{"compound": "BPSG (Si28B6P4O75 model, Si:B:P = 14:3:2)", "system": "reaction P-O + HCl → P-Cl + H-O of one molecule with one P-O bond, at one 1.56 Å bond picked for a low transition state, with the attacked P bonded to 4 O, and the leaving O to 1 P and 1 Si at an angle of 134° to the bond, with the molecule beside it, before it reacts", "method": "r2SCAN+rVV10", "remark": "the glass is a bond-switching model", "Bader charge on the attacked P atom [e]": 3.78, "Bader charge on the leaving O atom [e]": -1.59, "Bader charge on the Cl atom of the molecule [e]": -0.46, "atoms-in-molecules (AIM) net charge of the transferred hydrogen [e]": 0.43}
{"compound": "acetylacetone (enol) adsorbed on bare 4H-SiC(11-20)", "system": "coverage 0.93 per nm², intact", "method": "r2SCAN+rVV10", "remark": "at best metastable, as a reacted form is lower in r2SCAN+rVV10", "E_def(surface) [eV]": 1.63, "adsorbate contribution to the deformation energy [eV]": 6.44, "adsorbate-surface interaction energy relative to the deformed fragments [eV]": -11.87, "nonlocal correlation contribution to the adsorption energy (dispersion) [eV]": -0.62}
{"compound": "O vacancy–F complex in the interface region of SiO2 on Si(001), model no. 2", "system": "0.8 Å into the Si from interface 1", "method": "HISS", "remark": "one site in one model; a metastable level in HSE06; the passivant doesn't stay bonded at the defect; the same calculation in HSE06 missed its lab check", "+1/0 CTL with respect to the VBM of Si [eV]": 0.98, "0/-1 CTL with respect to the VBM of Si [eV]": 1.05}
{"compound": "clean (0001) face of Al2O3 in the alpha phase", "system": "Ti atom (bonded to 4 O, and to 3 O of the surface) of intact adsorbed Ti(OMe)4, coverage 0.73 per nm²", "method": "r2SCAN on r2SCAN+rVV10 geometries", "remark": "less sure, as electrons probably drifted into a level that the hole pulls down", "Bader charge on core-ionised Ti, counting the hole's positive charge [e]": 2.03, "ΔN_Bader of the adsorbate (core-hole state minus ground state, overestimates charge transfer)": 0.54}
{"compound": "formation of HCO* and OH* from HCOOH* on molybdenum (321) precovered with CO at an areal density of 9.0 × 10¹⁴ cm⁻²", "system": "1.11 nm² cell", "method": "harmonic transition-state theory on r2SCAN+rVV10//rev-vdW-DF2", "remark": "the same calculation in rev-vdW-DF2 missed its lab check on clean surfaces' barriers; the surface itself rearranges; the layer has a lower arrangement that the search missed; the barrier may be too high, as the path starts above the reactants' lowest state; the layer rearranges into a higher form than its reference, and a lower one may exist; the search may have missed a lower arrangement of the layer", "log10 k_fwd (s⁻¹) at 200 °C": 8.2, "log10 k_fwd (s⁻¹) at 300 °C": 8.9, "log10 k_fwd (s⁻¹) at 400 °C": 9.4}
{"compound": "(101) surface of α-cristobalite SiO2 with 4.9 Q³ silanols per nm²", "system": "reaction O-B(OiPr)2* + H2O → O-B(OH)(OiPr)* + iPrOH (co-reactant's ligand exchange; following O-H* + B(OiPr)3 → O-B(OiPr)2* + iPrOH; the grafted B is bonded to one O of the surface), 1.63 nm² cell", "method": "transition-state theory on rev-vdW-DF2//r2SCAN+rVV10", "remark": "r2SCAN+rVV10 missed its lab check on barriers; the products lie above the transition state", "log10 k for the surface reaction of the adsorbed reactant (k in s⁻¹, 300 °C)": 6.6, "log10 k for the surface reaction of the adsorbed reactant (k in s⁻¹, 400 °C)": 7.3}
{"compound": "Ag", "space_group": "Fm-3m, no. 225", "system": "Ru_Ag", "method": "RPBE on r2SCAN geometries", "remark": "not checked against measurements", "dissolution energy of Ru, referenced to bulk Ru [eV]": 2.00}
{"compound": "loss of one I atom from adsorbed SiCl2I2 to the Co/Si-terminated CoSi2(110) surface, leaving SiCl2I* and I*", "method": "harmonic transition-state theory on RPBE//rev-vdW-DF2", "log10 k_fwd (s⁻¹) at 200 °C": 9.2, "log10 k_fwd (s⁻¹) at 300 °C": 9.9, "log10 k_fwd (s⁻¹) at 400 °C": 10.4, "300 °C reverse rate constant per site at unit coverages, log10(k/s⁻¹)": -1.3, "log10 of the reactive sticking coefficient at 300 °C": -8.6}
{"compound": "monoclinic HfO2(010) film contacted on both sides by Pt(111)", "system": "Hf atom (bonded to 7 O at 2.03 to 2.57 Å; bonded to the added O; 2.9 Å into the monoclinic HfO2(010) from the electrode's outer plane) at interstitial O (1.9 Å into the monoclinic HfO2(010) from the electrode's outer plane) in a stack", "method": "LAK ΔSCF on r2SCAN geometries", "remark": "atoms' shifts narrowly missed their lab check; one small model of the interface; the oxide's binding energies are probably too high", "Hf 4f binding energy relative to gas-phase HfF4 (solid referenced to the Fermi level, gas to the vacuum level) [eV]": -9.23}
{"compound": "Pd", "space_group": "Fm-3m, no. 225", "system": "one fluorine atom captured by a single vacancy, F next to 12 Pd, including the vacancy's formation, F taken from F2 gas", "method": "DFT (r2SCAN)", "remark": "not checked against measurements; run without spin, though r2SCAN would give the crystal moments", "solution energy without ZPE correction [eV]": -0.14, "solution energy E_sol including zero-point energy [eV]": -0.15}
{"compound": "gaseous CuBr2", "system": "name: copper dibromide", "method": "r2SCAN-D4//ωB97X-D3(BJ)", "remark": "the double hybrid and the other functionals disagree", "EA_ad [eV]": 3.68}
{"compound": "Co segregant at the coincidence interface between Ir(111) and β-Si3N4(0001)", "system": "one solute atom per 1.60 nm², matched at 25:3 surface cells, rotated by 30°, Si3N4 strained by 3.2% and 3.2%", "method": "DFT (r2SCAN)", "remark": "not checked against measurements; an idealized interface, with no sites tried inside the Si3N4; the fracture surfaces are metastable", "fracture-surface segregation energy of a solute in Ir, from a bulk substitutional site to the Ir fracture surface, negative if bound [eV]": -0.33}